- antiperovskite Sr3SnO [Pm-3m], +1.2% biaxial strain in the (001) plane: PBEsol E_strained − E_unstrained 2.477 meV atom⁻¹, mean in-plane stress σ_∥ (positive = tensile) 1.230 GPa
- AlP [P42/mnm], +0.5% biaxial strain in the (100) plane: r²SCAN E_strained − E_unstrained 0.446 meV atom⁻¹, mean in-plane stress σ_∥ (positive = tensile) 0.675 GPa